First-principles data

1. monoclinic MgSn3Zn2O6 in Pm, -1% biaxial strain in the (001) plane: MACE-MPA-0+D3(BJ) (machine-learned potential) elastic strain energy 0.976 meV per atom, mean in-plane stress σ_∥ (positive = tensile) -1.023 GPa
2. orthorhombic Ba3ZrTi2O9 in Amm2, +1% biaxial strain in the (001) plane: rigid-ion Morse (force field) (remark: doubtful) elastic strain energy 2.844 meV per atom, mean in-plane stress σ_∥ (positive = tensile) 3.320 GPa
3. rhombohedral Li2TaSbO6 in R3, -1.2% biaxial strain in the (11-20) plane: SevenNet-0 (machine-learned potential) elastic strain energy 2.863 meV per atom, mean in-plane stress σ_∥ (positive = tensile) -3.599 GPa
4. monoclinic Ga5P2As2Sb in Cm, +2% biaxial strain in the (001) plane, other dimensions held: PBEsol elastic strain energy 8.574 meV per atom, mean in-plane stress σ_∥ (positive = tensile) 3.063 GPa
5. tetragonal SiO2 in I4/mmm, -2% uniaxial strain along [100]: PBEsol elastic strain energy 0.010 meV per atom, uniaxial stress σ (positive in tension) -0.120 GPa
6. orthorhombic Cu2InGaO4 in Pnnm, +2% biaxial strain in the (100) plane, other dimensions held: PBE elastic strain energy 10.27 meV per atom, mean in-plane stress σ_∥ (positive = tensile) 6.442 GPa
7. CuZn2GaS4 in I-42m, +1.5% uniaxial strain along [001], other dimensions held: PET-OMat-S (machine-learned potential) elastic strain energy 1.409 meV per atom, uniaxial stress σ (positive in tension) 1.502 GPa
8. hexagonal Gd2O3 in P-3m1, -2% uniaxial strain along [11-20]: rigid-ion Morse (force field) elastic strain energy -2.967 meV per atom, uniaxial stress σ (positive in tension) 3.004 GPa